First-principles data

hexagonal ordered NiAs0.5Sb0.5 (11-20) (space group P-6m2), 5.6 Å film | r2SCAN meta-GGA | work function: 4.8 eV
tetragonal Ge2Hf3 (100) (space group P4/mbm), 7.1 Å film | MS2 | work function: 3.9 eV
SnSiTe, sheet | r2SCAN meta-GGA | work function: 4.9 eV
tetragonal N3NbTi2 (110) (space group I4/mmm), 6.4 Å film | GGA-PBEsol | work function: 3.0 eV
orthorhombic AsCo (010) (space group Pnma), 6.9 Å film | GGA-PBEsol | work function: 4.9 eV
trigonal AsCd2I (space group P3m1), two-dimensional crystal, 3 layers | PBE+D3(BJ) (remark: doubtful) | work function: 4.0 eV
CoNi2Cu (space group Pmm2), (110) surface, 4.0 Å film | GGA-PBEsol | work function: 5.1 eV
orthorhombic CoFe3 (010) (space group Cmmm), 8.1 Å film | GGA-PBE | work function: 4.8 eV
GePt, slab model of the (010) surface, about 7 Å thick, with Co for the outermost Pt | GGA-PBE | work function: 4.4 eV
tetragonal Ge2LaPd2 (100) (space group I4/mmm), 6.6 Å film | r2SCAN meta-GGA | work function: 4.0 eV
B2 AlRu (110), 12.5 Å film | DFT-LDA | work function: 5.0 eV
rock-salt SeY (001) (space group Fm-3m), 17.1 Å film | optB86b-vdW | work function: 2.8 eV
hexagonal AsPtSr (11-20) (space group P63/mmc), 6.4 Å film | GGA-PBE | work function: 3.6 eV
CuSnO2 (space group P4mm), sheet, 1 layer | GGA-PBEsol (remark: doubtful) | work function: 5.3 eV
MoSe4Ta, Cl atom occupying a Se lattice site (Cl_Se) (next to 1 Mo and 2 Ta) in a sheet, 1 in 24 | GGA-PBE | work function: 5.3 eV
rhombohedral Bi (11-20), 11.5 Å film | GGA-PBEsol | work function: 4.1 eV [measured: Bi (α-As type, R-3m): work function = 4.3 eV]